[r2SCAN on HSE06 geometries] 4H-silicon carbide, defect pair of Ge on the Si site and a C vacancy, 4H polytype, charge -1, spin 1/2, on the hexagonal site of C and the hexagonal site of Si, about C1 symmetry, nucleus: C with 4 Si at 1.87 to 1.91 Å, 4.74 Å from the atom with the most spin (remark: in a test radical the isotropic part was over 25% off the all-electron value): isotropic ¹³C hyperfine coupling constant = 26.6 MHz, axial component b of the carbon-13 hyperfine tensor (A∥ = a + 2b) = 4.07 MHz
[DD-PBE0 on HSE06 geometries] carbon (C) [Fd-3m], interstitial C, charge -1, spin 1/2, about C2v symmetry, nucleus: C with 3 C at 1.30 to 1.40 Å, part of the defect, 1.3 Å from the atom with the most spin: isotropic ¹³C hyperfine coupling constant = -28.6 MHz, axial component b of the carbon-13 hyperfine tensor (A∥ = a + 2b) = -2.41 MHz, spin density integrated over the atom's Voronoi cell = 0.007 electrons